DFT results

Mg2PtAu (P4/mmm, no. 123) / r2SCAN / g(EF): 0.25 per eV per atom
MnAu6In (C2/m, no. 12) / r2SCAN / g(EF): 0.32 per eV per atom
La4Au3Sb8 (P-4m2, no. 115) / r2SCAN+rVV10 / g(EF): 0.30 per eV per atom
Pd3Pt4In (C2/m, no. 12) / r2SCAN / g(EF): 1.09 per eV per atom